rocksalt InN(110) (space group Fm-3m), 6.6-Å-thick slab by PBEsol -> mean distance to the nearest neighbour 2.213 Å, distance between the film's outermost nuclei 4.821 Å, shortest distance between two atoms 2.182 Å
Ga₃AlAs₂P₂(010) (space group Cm), 9.8-Å-thick slab by r²SCAN -> mean distance to the nearest neighbour 2.366 Å, distance between the film's outermost nuclei 8.415 Å, shortest distance between two atoms 2.313 Å
MgPb(11-20) (space group R-3m), 8.9-Å-thick slab by PBE -> mean distance to the nearest neighbour 3.120 Å, distance between the film's outermost nuclei 7.063 Å, shortest distance between two atoms 3.066 Å
B1 ZrN(110), 4.8-Å-thick slab by LDA -> mean distance to the nearest neighbour 2.198 Å, distance between the film's outermost nuclei 3.056 Å, shortest distance between two atoms 2.182 Å
fluorite-type CoSi2 (space group Fm-3m), (111) surface, 9.2 Å film by PBEsol -> mean distance to the nearest neighbour 2.292 Å, distance between the film's outermost nuclei 7.543 Å, shortest distance between two atoms 2.273 Å
WMoSTe₃ (space group Cm), ultrathin sheet, N = 3 layers by PBE+D3(BJ) -> mean distance to the nearest neighbour 2.564 Å, height between the outermost atoms 17.30 Å, mean spacing of the layers 6.766 Å
GeSi₂C₂Sn(010) (space group Cm), 7.0-Å-thick slab by PBE -> mean distance to the nearest neighbour 1.979 Å, distance between the film's outermost nuclei 6.394 Å, shortest distance between two atoms 1.789 Å
CsCNS(100) (space group Pnma), 8.2-Å-thick slab by r²SCAN -> mean distance to the nearest neighbour 1.795 Å, distance between the film's outermost nuclei 7.590 Å, shortest distance between two atoms 1.185 Å
CoIrSi4 (space group P4/mmm), (101) surface, 9.6 Å film by PBE -> mean distance to the nearest neighbour 2.329 Å, distance between the film's outermost nuclei 7.863 Å, shortest distance between two atoms 2.272 Å
Mn₂PdNi(110) (space group P4/mmm), 6.1-Å-thick slab by PBEsol -> mean distance to the nearest neighbour 2.491 Å, distance between the film's outermost nuclei 4.135 Å, shortest distance between two atoms 2.377 Å
In, (001) thin film, ~12 Å thick, outermost In replaced by Mg by PBE -> mean distance to the nearest neighbour 3.100 Å, height between the outermost atoms 8.524 Å, distance from a replaced site to the nearest atom of the rest of the film 3.028 Å
HfO₂, (100) thin film, ~12 Å thick, outermost O replaced by S by PBEsol -> mean distance to the nearest neighbour 2.088 Å, height between the outermost atoms 12.50 Å, distance from a replaced site to the nearest atom of the rest of the film 2.404 Å
AlTaO4 (space group C2/m), (001) surface, 18.6 Å film by PBE -> mean distance to the nearest neighbour 1.880 Å, distance between the film's outermost nuclei 17.06 Å, shortest distance between two atoms 1.804 Å
orthorhombic ZnSb (space group Pbca), (010) surface, 7.7 Å film by PBEsol -> mean distance to the nearest neighbour 2.571 Å, distance between the film's outermost nuclei 5.711 Å, shortest distance between two atoms 2.537 Å
Cd₂AsCl(11-20) (space group P3m1), 4.5-Å-thick slab by PBE -> mean distance to the nearest neighbour 2.564 Å, distance between the film's outermost nuclei 3.347 Å, shortest distance between two atoms 2.536 Å
Ru₂CuAl₆(100) (space group C2/m), 4.2-Å-thick slab by r²SCAN -> mean distance to the nearest neighbour 2.560 Å, distance between the film's outermost nuclei 2.715 Å, shortest distance between two atoms 2.550 Å